According to r²SCAN+rVV10, a surface F atom (bonded to Hf; 0.5 Å below the adsorbate-free surface's top heavy atom) beside intact adsorbed W(CO)6 on monoclinic HfO2(-111) fluorinated to 18.3 F atoms/nm² (surface coverage 0.76 nm⁻²) (remark: the surface is metastable, as it has a lower form; a bond of the surface opens) has a bond length F-Hf of 1.91 Å.
According to optB88-vdW//rev-vdW-DF2, the reaction Al(N(CH3)2)2F* → Al(N(CH3)2)F* + N(CH3)2* on Al-terminated D023-ZrAl3(110) (remark: the same calculation in rev-vdW-DF2 missed its lab check) has an activation barrier from the adsorbed reactant of 0.84 eV and an energy of the transition state relative to the gas-phase reactant of -2.27 eV.
At the r²SCAN+rVV10 on rescaled rev-vdW-DF2 geometries level, substitutional In at the Zr site 1.1 Å below the Si-terminated ZrSi2(021) surface (unit-cell axes c < a < b, In not retained on the lattice site) (remark: the same calculation in rev-vdW-DF2 missed its lab check on pure metals) shows a substitution energy (In taken from gaseous InH3 minus 3/2 H2, Zr returned to solid Zr) of 0.83 eV.
At the HSE06 level, a regular C-C bond with added Cl near the interface of SiO2 on the polar faces of 4H-SiC (model 4) (1.1 Å into the 4H-SiC from interface 1, the Si face, (0001), of 4H-SiC against SiO2) (remark: one site in one model; a metastable level; the passivant doesn't stay bonded at the defect; the defect moves or rebonds away from this site; its depth differs with its charge; this method missed its lab check) shows a transition level above valence band of 4H-SiC (0/-1) of 1.27 eV.
At the harmonic transition-state theory on RPBE//rev-vdW-DF2 level, the reaction SiBr3Cl* → SiBr3* + Cl* on Si-terminated hexagonal MoSi2(10-11) (remark: the surface itself rearranges; the reactant is unbound in this method, so this means little) shows a log10 of the forward rate constant in s⁻¹ (200 °C) of 0.1, a log10 of the forward rate constant in s⁻¹ (300 °C) of 2.4 and a log10 of the forward rate constant in s⁻¹ (400 °C) of 3.9.
According to ωB97M-V/SMD//B3LYP-D4, the first transition state in the aqueous oxidation of the Si-Si bond of Si(OH)-Si at a corner of a ten-atom cage cut from silicon and capped with H, as on a (111) face (a cluster model of silicon) by H2O2 with NH3 (3 further explicit waters, etchant at 1 mol/L, its parts already together, multistep oxidation; at this point: Si-O forms) has a Si-Si Wiberg bond order (bond to the leaving group) of 0.88, an intrinsic atomic orbital charge on the central Si of 0.63 e, an intrinsic atomic orbital charge on the leaving Si of 0.14 e and a Si-O Wiberg bond order (forming bond) of 0.14.
At the rev-vdW-DF2//r²SCAN+rVV10 level, the reaction SiCl4(g) → SiCl3* + Cl* (dissociative adsorption) at neighbouring atoms of two dimers in one row (bare Si and bare Si) on otherwise hydrogen-terminated Si(001) 2x1 surface (surface cell area 2.36 nm²) (remark: r2SCAN+rVV10 missed its lab check on barriers) shows an activation barrier (from the adsorbed state) of 0.25 eV, a transition-state energy (relative to the separated reactants) of -0.14 eV, a reverse barrier of 2.54 eV and an overall barrier (largest rise from any state to a later one) of 0.25 eV.
At the LC-ωPBE-D3(BJ)/SMD//B3LYP-D4 level, aqueous-phase Si–N bond breaking by H3PO4 in silicon nitride modeled by the SiF3-N(SiH3)2 cluster (plus 2 explicit H2O, etchant conc. 1 M, proceeding associatively) (remark: this method missed its lab check; in ωB97M-V/SMD it lies below a neighboring minimum, so is no barrier from that side) shows a Gibbs energy of the second transition state relative to the separated reactants (H transfer, 25 °C) of 14.3 kJ/mol.
According to CCSD(T)//ωB97X-D3(BJ), the gas-phase dissociation AlMe2(acac) → AlMe(acac) + CH3 (acac: acetylacetonato) (remark: not checked against measurements) has a bond dissociation energy at 0 K of 3.75 eV.
At the rev-vdW-DF2//r²SCAN+rVV10 level, the reaction 1/2 H2(g) → H(surface) on Mo(100) surface carrying 2.5 adsorbed hydrogen atoms per nm², with no termination before adsorption (surface unit cell of 0.79 nm²) (remark: r2SCAN+rVV10 missed its lab check; r2SCAN+rVV10's magnetism here may be an artefact) shows a mean reaction energy (from zero up to this coverage) of -0.74 eV and a mean reaction energy (from 1.3 per nm² up to this coverage) of -0.75 eV.
At the transition-state theory on PBEsol with r²SCAN+rVV10's prefactor level, a single Nb adatom on W(100) (remark: the same calculation in r2SCAN+rVV10 missed its lab check on barriers) shows a rate per path of hopping in the second easiest direction (25 °C) of 8e-27 s⁻¹, a rate per path of hopping in the second easiest direction (100 °C) of 4.9e-19 s⁻¹, a rate per path of hopping in the second easiest direction (250 °C) of 3.7e-10 s⁻¹ and a rate per path of hopping in the second easiest direction (400 °C) of 3.1e-05 s⁻¹.
At the RPBE//r²SCAN+rVV10 level, the etch step O2(g) → 2 O (each on 3 Ta) (O2 breaking its O-O bond) on bare θ-TaN(0001), ending in Ta (0.89 nm² cell) (remark: not checked against measurements; its electronic state is in doubt; the surface is metastable, as it has a lower form) shows a reaction energy (from the separated reactants to the product) of -9.92 eV.
At the r²SCAN on HSE06 geometries level, Cl on the O site next to Ga on the Al site in sapphire (Al2O3) (charge +2, spin 1/2, about C1 symmetry, nucleus: Al with 6 O at 1.83 to 1.98 Å, 1.94 Å from the atom with the most spin) shows a net spin on the atom (in its Voronoi cell) of -0.004 electrons.
According to rev-vdW-DF2, a bilayer of GaSe-type GaInS2 (S-In-Ga-S from the bottom) on GaSe in AbbA BaaB stacking (stacking listed bottom to top, anions in uppercase, layers strained to a common in-plane lattice constant) (remark: not checked against measurements) has an electrostatic potential step (vacuum above minus below) of 224.9 mV, an interlayer shear mode of rigid layers of 13.3 cm-1 and an interlayer breathing mode of rigid layers of 27.2 cm-1.
At the HSE06-D3(BJ)//r²SCAN+rVV10 level, the reaction Hf(NMe2)* + F* + Ga(NMe2)3(g) → Hf(NMe2)2* + GaF(NMe2)2(g) at the added Hf atom (originally bonded to 6 F) on HfF4(100) with an extra HfF4 formula unit (surface unit cell of 1.52 nm²) (remark: not checked against measurements) shows a reaction energy of the ligand's uptake of 0.37 eV.
At the r²SCAN level, an O atom (bonded to 4 Zn; 3.98 Å from the defect) at interstitial H (charge -1; as H on metal; nearest metals Zn at 1.7 Å, Zn at 1.8 Å, Zn at 2.2 Å, Zn at 2.7 Å and Zn at 2.7 Å) in indium zinc oxide (amorphous, 1 In per 5 Zn) (remark: not checked against measurements; a learned potential made the glass; usually not the lowest form at this charge; without the cell's charged background, about 0.2 eV higher per unit of positive charge; with the core hole its sign may differ) shows an initial-state O 1s binding-energy shift (relative to its element's mean in the defect-free film) of 0.04 eV and an initial-state O 1s binding-energy shift (relative to the same atom without the defect) of -0.05 eV.
According to HSE06, B on the Al site next to Si on the Al site in wurtzite AlN (charge 0, spin 1/2, about C1 symmetry, nucleus: Al with 4 N at 1.89 to 1.94 Å, 3.09 Å from the atom with the most spin) has a quadrupole coupling eQVzz/h of ²⁷Al of -2.56 MHz, a field-gradient asymmetry η of 0.72, a net spin on the atom (in its Voronoi cell) of 0.017 electrons, a net s spin on the atom (in its PAW sphere) of 0.003 electrons, a net p spin on the atom (in its PAW sphere) of 0.004 electrons and a net d spin on the atom (in its PAW sphere) of 0.002 electrons.
According to HSE06 on r²SCAN geometries, a Ga atom (with a share of the trapped electrons; neighbours O at 1.90, 2.00 and 2.06 Å; H at 1.79 Å; nearest metal In at 2.75 Å; 1.5 Å from the defect) at an O vacancy holding one H (charge -1; as H on metal; the missing O was bonded to 2 In and 1 Ga; nearest metals Ga at 1.5 Å, In at 2.0 Å, In at 2.6 Å, In at 3.2 Å and Ga at 3.2 Å) in indium gallium oxide (amorphous, 2 In per 1 Ga) (remark: such values missed their lab check; a learned potential made the glass; it may ionize in a larger cell; metals trap two of the electrons, and in HSE06 such forms are almost never as stable as charge +1) has a quadrupole coupling C_Q of ⁷¹Ga of -13.3 MHz and a field-gradient asymmetry η of 0.43.
At the r²SCAN level, Sn-substituted GaN (P63mc, N-site dopant fraction 2.78%, dopant concentration 1.2×10²¹ cm⁻³) (periodically doped with neutral impurities, r2SCAN cell parameters from before doping, excluding SOC) (remark: not checked against measurements) shows a shift of the valence band edge on doping (aligned at the host's cores) of -0.113 eV, a spectral weight kept by the valence band edge of 80 %, a share of the valence band edge on Sn of 0.7 %, a spin splitting of the valence band edge (minority minus majority) of 0.012 eV, a shift of the conduction band edge on doping (aligned at the host's cores) of 0.074 eV and a spectral weight kept by the conduction band edge of 91 %.
At the LC-ωPBE-D3(BJ)/SMD//B3LYP-D4 level, the aqueous cleavage of the Zr-O bond of Zr(OH)3-OZr(OH)3 (a cluster model of ZrO2) by F⁻ (1 further explicit water, etchant at 1 mol/L, a path on which the metal first binds the new group) (remark: this method missed its lab check; the change with temperature is unreliable; the metal has fewer neighbors than in many solids, so may react far more easily than its film; the metal may hold too few waters; with so few waters the barrier may be far off; ωB97M-V's barriers on metals are below measured ones; forms with a further bridge, which can be much lower, were left out) shows a log10 of the Eyring rate per bond in s⁻¹ (80 °C, 1 mol/L of etchant) of 3.5.
At the rev-vdW-DF2 level, the reaction Ru(CH3NC(CH3)NCH2)(Me-amd)* → Ru(Me-amd)* + CH3NC(CH3)NCH2* on Al/Ru-terminated RuAl(110) (Me-amd: N,N'-dimethylacetamidinate) (remark: this method missed its lab check; the barrier may be too low, as DFT didn't follow the whole path; the barrier may be far too high, as the path may not begin at the reactant's lowest pose) shows an activation barrier from the adsorbed reactant of 1.72 eV.
At the LAK on r²SCAN geometries level, a Zn atom (bonded to 4 O; 3.76 Å from the defect) at interstitial H (charge +1; as a hydroxyl; nearest metals Zn at 2.2 Å, Zn at 2.3 Å, Zn at 2.5 Å, Zn at 2.7 Å and Zn at 2.7 Å) in indium zinc oxide (amorphous, 1 In per 3 Zn) (remark: such values missed their lab check; a learned potential made the glass) shows a quadrupole coupling C_Q of ⁶⁷Zn of 18.5 MHz.
According to r²SCAN+rVV10, adsorbed MoO2Cl2 on clean IrO2(110) (undissociated, 0.83 molecules/nm²) (remark: the thin slab distorts; at best metastable, as a reacted form is lower in r2SCAN+rVV10) has a net Bader charge on the adsorbate of -0.19 e and a work function change on adsorption of -0.71 eV.
According to r²SCAN+rVV10//rev-vdW-DF2, hfac formation from Hhfac* with H left on the surface (Hhfac* → hfac* + H*) on Ir(100) (Hhfac: hexafluoroacetylacetone (enol), hfac: hexafluoroacetylacetonate) (remark: not checked against measurements) has a reaction energy (each species adsorbed separately) of -0.20 eV.
At the ωB97M-V//ωB97X-D3(BJ) level, the gas-phase ion-pair formation e⁻ + Pt(C2Me2)(CO)2 → Pt(C2Me2)(CO)⁻ + CO⁺ + e⁻ (C2Me2: 2-butyne) (remark: not checked against measurements) shows a thermochemical threshold energy at 0 K of 14.85 eV.
At the r²SCAN ΔSCF on r²SCAN+rVV10 geometries level, a Zr atom (in C5H5Zr; bonded to 5 C, and to 3 O of the surface) of the adsorbed product of the step O-H* + (O)2Zr(C5H5)(NMe2)* → (O)3Zr(C5H5)* + HNMe2 (earlier: ZrCp(NMe2)3 binds at O-H and loses NMe2 as HNMe2, then the grafted group loses NMe2 as HNMe2 to another O-H) on amorphous SiO2 with 4.1 OH per nm² (coverage 0.69 per nm²) (remark: its lab check passed, but had no case like this; one small patch, and a learned potential made the glass; the surface is metastable, as it has a lower form; its calibration, in a metal, may not carry over; the product may have lower forms; less sure for a transition metal in a compound) shows a core-level Zr 3d5/2 binding energy (from the vacuum level of the adsorbate-free surface, calibrated to one measured line) of 187.89 eV.
At the HSE06//r²SCAN+rVV10 level, the reaction HF(g) → HF(surface, split or whole) on hydroxylated monoclinic ZrO2(001) with 7.5×10¹⁴ bridging OH/cm², after adsorbing 5.6×10¹⁴ HF/cm² (surface unit cell of 1.07 nm²) (remark: not checked against measurements; a lower structure may exist; a rebuilt layer, which a real surface needn't reach) shows a mean reaction energy (from zero up to this coverage) of -1.23 eV and a mean reaction energy (from 3.7 per nm² up to this coverage) of -1.18 eV.
At the BEEF-vdW on rev-vdW-DF2 geometries level, an ordered monolayer of the alcohol C8H18O (R-OH → RO* + H*, R = octyl, H* on a surface anion) on uncovered (10-10) surface of hexagonal wurtzite-type ZnO (remark: not checked against measurements; a small difference, which magnifies errors; at one density or more, protons moved, so the layer isn't quite the equation's product) shows a reaction energy per added molecule (on going from 2.98 to 3.98 per nm², negative if favourable) of -1.6 eV and a reaction energy per added molecule (on going from 3.98 to 4.47 per nm², negative if favourable) of -1.2 eV.
According to r²SCAN, a Zn atom (bonded to 3 O and 1 H; to 4 O without the defect; 1.78 Å from the defect) at an O vacancy with one H 3.8 Å away (charge -1; as H on metal; the missing O was bonded to 1 Ga and 2 Zn; the metals nearest to the vacant site are In at 1.6 Å, In at 1.8 Å, Zn at 1.9 Å, Zn at 3.5 Å and In at 3.6 Å) in a-In–Ga–Zn–O with cation ratio In:Ga:Zn = 5:1:3 (remark: not checked against measurements; a learned potential made the glass; it may ionize in a larger cell; metals trap two of the electrons, and in HSE06 such forms are almost never as stable as charge +1; without the cell's charged background, about 0.2 eV higher per unit of positive charge; with the core hole its sign may differ) has an initial-state Zn 1s binding-energy shift (relative to its element's mean in the defect-free film) of 0.60 eV and an initial-state Zn 1s binding-energy shift (relative to the same atom without the defect) of 0.75 eV.
According to ωB97X-D3(BJ), gaseous IrCp(vtms)(CO) (name: carbonyl(cyclopentadienyl)(vinyltrimethylsilane)iridium) has a Hirshfeld charge on the Ir atom of 0.14 e, a Hirshfeld charge on the cyclopentadienyl ligand of 0.04 e, a Hirshfeld charge on the vinyltrimethylsilane ligand of -0.13 e and a Hirshfeld charge on the carbonyl ligand of -0.05 e.
According to ωB97M-V/SMD//B3LYP-D4, acid hydrolysis of the Si–O bond in the SiO2 cluster model Si(OH)3-OSiH3 by aqueous H3O⁺ (plus 6 explicit H2O, etchant conc. 1 M, proceeding associatively) (remark: this method missed its lab check; the change with temperature is unreliable; probably too high, as the hydronium must stay beside the bond) has a Gibbs energy barrier at 80 °C (largest rise from the reactants or any minimum reached first) of 83.9 kJ/mol, a log10 of the Eyring rate per bond in s⁻¹ (80 °C, 1 mol/L of etchant) of 0.5, a Gibbs energy barrier at 160 °C (largest rise from the reactants or any minimum reached first) of 99.9 kJ/mol and a log10 of the Eyring rate per bond in s⁻¹ (160 °C, 1 mol/L of etchant) of 0.9.
According to r²SCAN, F on O's site in amorphous InGaZnO4 (at an O site originally bonded to In at 2.06 Å, Zn at 2.16 Å, In at 2.21 Å, In at 2.24 Å) (remark: a learned potential made the glass; not checked against measurements; one site in one model) has a Fermi level, counted upwards from the conduction band minimum, at which the ion takes two electrons and parts into a neutral O vacancy and a distant ion (charge +1) of 0.56 eV.